Calculated properties

Q: What does PBEsol on r²SCAN geometries give for dissolved Y in TiN [Fm-3m] (rich limits set by the pure elements or spontaneous vacancies, ignoring other compounds) (remark: the same calculation in r2SCAN missed its lab check)?
A: The Q (V_Ti mechanism, equilibrium, Ti-rich, from the most stable site) is 6.23 eV and the N-rich equilibrium activation enthalpy of diffusion via V_Ti, with its most stable site as the zero of energy is 3.69 eV.

Q: What does PBEsol on r²SCAN geometries give for Ca dissolved in titanium carbide [Fm-3m] (rich limits set by the pure elements or spontaneous vacancies, ignoring other compounds) (remark: the same calculation in r2SCAN missed its lab check; this route is in doubt)?
A: The Q (V_Ti mechanism, equilibrium, Ti-rich, from the most stable site) is 7.42 eV and the C-rich equilibrium activation enthalpy of diffusion via V_Ti, with its most stable site as the zero of energy is 6.75 eV.

Task: estimate the optB86b-vdW on r²SCAN geometries result for Zn dissolved in dititanium nitride [P42/mnm] (rich limits set by the pure elements or spontaneous vacancies, ignoring other compounds) (remark: the same calculation in r2SCAN missed its lab check).
Answer: Q (V_Ti mechanism, equilibrium, Ti-rich, from the most stable site) 5.80 eV and N-rich equilibrium activation enthalpy of diffusion via V_Ti, with its most stable site as the zero of energy 3.60 eV

Task: estimate the PBEsol on r²SCAN geometries result for Sc dissolved in titanium diboride [P6/mmm] (rich limits set by the pure elements or spontaneous vacancies, ignoring other compounds) (remark: the same calculation in r2SCAN missed its lab check; may not be converged with the cell's size; this route is in doubt).
Answer: Q (V_Ti mechanism, equilibrium, Ti-rich, from the most stable site) 11.88 eV and B-rich equilibrium activation enthalpy of diffusion via V_Ti, with its most stable site as the zero of energy 8.50 eV

Task: estimate the r2SCAN result for Sb dissolved in pentatitanium trisilicide [P63/mcm] (rich limits set by the pure elements or spontaneous vacancies, ignoring other compounds) (remark: this method missed its lab check; this route is in doubt).
Answer: Q (V_Ti mechanism, equilibrium, Ti-rich, from the most stable site) 8.95 eV and Si-rich equilibrium activation enthalpy of diffusion via V_Ti, with its most stable site as the zero of energy 4.51 eV